According to RPBE//rev-vdW-DF2, a layer of adsorbed CH3C on aluminum-terminated Al3Ti (110) (1.4 nm² cell) (remark: not checked against measurements; the surface itself rearranges; at best metastable in rev-vdW-DF2) has a mean energy of formation per adsorbate from CH4(g) and H2(g) at 8.6 per nm² of 3.27 eV.
According to RPBE//rev-vdW-DF2, an adlayer of CuCp on Cu(111) (0.9 nm² cell) (remark: not checked against measurements) has an average formation energy per adsorbate with respect to solid Cu, CH4 gas and H2 gas, 1.1 adsorbates/nm² of 6.90 eV, an average formation energy per adsorbate with respect to solid Cu, CH4 gas and H2 gas, 3.3 adsorbates/nm² of 7.30 eV and an average formation energy per adsorbate with respect to solid Cu, CH4 gas and H2 gas, 4.4 adsorbates/nm² of 7.61 eV.
At the optB88-vdW//rev-vdW-DF2 level, CHC adsorbed on Al/Co-terminated CoAl(110) (0.91 nm² cell) (remark: not checked against measurements) shows a mean energy of formation per adsorbate from CH4(g) and H2(g) at 1.1 per nm² of 2.46 eV, a mean energy of formation per adsorbate from CH4(g) and H2(g) at 4.4 per nm² of 2.32 eV, a mean energy of formation per adsorbate from CH4(g) and H2(g) at 5.5 per nm² of 2.56 eV, a mean energy of formation per adsorbate from CH4(g) and H2(g) at 6.6 per nm² of 2.73 eV, a mean energy of formation per adsorbate from CH4(g) and H2(g) at 7.7 per nm² of 3.01 eV and a mean energy of formation per adsorbate from CH4(g) and H2(g) at 8.8 per nm² of 3.27 eV.
At the optB88-vdW//rev-vdW-DF2 level, a layer of adsorbed OH on aluminum-terminated RuAl (100) (1.07 nm² cell) (remark: not checked against measurements; at best metastable in rev-vdW-DF2; lies above a mixture of thinner and denser layers in rev-vdW-DF2) shows a mean energy of formation per adsorbate from H2O(g) and H2(g) at 15.8 per nm² of -1.17 eV.